Computed values

formula; symmetry; theory; result
Ga2CrMoO6; #15; DFT-HSE06; "max. abs. magnetic moment per Cr atom (within atomic spheres) 2.42 μ_B; max. abs. magnetic moment per Mo atom (within atomic spheres) 1.75 μ_B"
EuYbI4; #10; DFT-HSE06; calculated band-gap energy 2.78 eV
CuInTiTe3; #63; r2SCAN+rVV10; density of states at the Fermi level with spin-orbit coupling 0.17 per eV per atom
K2NiF4-type Ca2SiO4; I4/mmm; DFT-r2SCAN; "electric field gradient (EFG) V_zz at calcium nuclei -1.34 ×10²¹ V/m²; calcium electric field gradient (EFG) asymmetry parameter 0.00; magnitude of the Ca quadrupole coupling constant 1.32 MHz; highest Ca NQR frequency 0.284 MHz; electric field gradient (EFG) V_zz at silicon nuclei -1.93 ×10²¹ V/m²; silicon electric field gradient (EFG) asymmetry parameter 0.00"
K2F13; #2; DFT-r2SCAN; m_e* 43.00 m_0
C9H11NO5; #4; r2SCAN+rVV10; energy separation between the two highest valence bands 0.29 eV
EuAl4; #139; DFT-r2SCAN; "imaginary part of the interband dielectric function at 3 eV 25; imaginary part of the interband dielectric function at 5 eV 4.7"
C12H44Cl2MnN8O10; #2; r2SCAN+U+rVV10; formation energy -0.53 eV atom⁻¹